Calculations on RbRe3Br10 (space group C2/m, #12) with r²SCAN+rVV10 yield a theoretical least direct gap of 1.05 eV and a theoretical band gap with spin-orbit coupling of 1.02 eV.
Calculations on BaLaGa (space group P4/nmm, #129) with r²SCAN+rVV10 yield a states at the Fermi level of 0.82 per eV per atom.
With r²SCAN, we obtain for SrCa3Pt4 (space group P4/mmm) (remark: metallic, and in good metals electrons carry most of the heat) a bulk over shear modulus of 3.11, a longitudinal sound speed of 3.34 km/s, a transverse sound speed of 1.58 km/s, a mean sound speed of 1.78 km/s, a Debye temperature of 190 K and a minimum lattice thermal conductivity of 0.46 W/(m K).
Calculations on vanadium dioxyfluoride (VO2F) (space group P1, #1) with r²SCAN yield a bulk modulus of 28 GPa.
Calculations on Tl5GaCl6 (space group C2/m, #12) with r²SCAN+rVV10 yield an electrons per atom (filled shells, Tl 6s) of 1.9, a band centre from the valence band top (filled shells, Tl 6s) of -3.84 eV, an electrons per atom (filled shells, Tl 6p) of 0.8, an electrons per atom (filled shells, Ga 4s) of 1.9, a band centre from the valence band top (filled shells, Ga 4s) of -2.86 eV and an electrons per atom (filled shells, Ga 4p) of 0.8.
With r²SCAN, we obtain for MoCrNi2 (space group I4/mmm, #139) a mean Bader charge (Mo) of 0.36 e, a mean Bader charge (Cr) of 0.62 e and a mean Bader charge (Ni) of -0.49 e.
Calculations on orthorhombic potassium aluminate with r²SCAN yield an energy above hull of 0.0 meV/atom, a cohesive energy of 5.34 eV/atom and a density of 2.86 g/cm³.
Calculations on C14H12N2O3S (space group P-1, #2) with r²SCAN+rVV10 yield an energy above hull of 237 meV/atom, a cohesive energy of 5.08 eV/atom and a density of 1.58 g/cm³.
Calculations on CuAgGa4 (space group P4/mmm, #123) with r²SCAN yield a shear modulus of 27.2 GPa, a Young's modulus of 73.2 GPa, a Poisson ratio of 0.34, a density of 7.13 g/cm³, a hydrostatic bulk modulus of 77.7 GPa and a universal anisotropy index of 0.69.
Calculations on Ni3PtSe8 (space group R-3m, #166) with r²SCAN+rVV10 yield a states at the Fermi level of 0.29 per eV per atom.
Calculations on Ba2MgZrSe5 (space group Cmc21, #36) with r²SCAN+rVV10 yield a bulk modulus of 42 GPa.
Calculations on KNiOs2O8 (space group C2/m) with r²SCAN+U yield a mean Bader basin volume (K) of 18.7 Å³, a mean Bader basin volume (Ni) of 8.8 Å³, a mean Bader basin volume (Os) of 12.0 Å³ and a mean Bader basin volume (O) of 14.1 Å³.
With r²SCAN+U, we obtain for holmium manganite (HoMnO3) (space group Pnma, #62) an electrons per atom (filled shells, Ho 5d) of 1.2, a band centre from the valence band top (filled shells, Ho 5d) of -4.45 eV, an electrons per atom (filled shells, Mn 3d) of 4.9, a band centre from the valence band top (filled shells, Mn 3d) of -4.27 eV, an electrons per atom (filled shells, O 2p) of 5.0 and a band centre from the valence band top (filled shells, O 2p) of -3.89 eV.
With r²SCAN, we obtain for PdPtZnAl (space group F-43m, #216) a colour CIELAB (L*) of 82, a colour CIELAB (a*) of 4, a colour CIELAB (b*) of 23 and a colour CIELAB (C*) of 24.
Calculations on Y3PS6 (space group Cmc21, #36) with r²SCAN yield an electron mass (along a) of 0.99 m_e, an electron mass (along c) of 1.2 m_e and an electron mass (along b) of 2.5 m_e.
Calculations on Ti3Se (space group I-4, #82) with r²SCAN yield a states at the Fermi level of 0.77 per eV per atom.